[PBEsol] Cs₃TaSe₂Po₂ (space group No. 42): formation energy = -0.83 eV atom⁻¹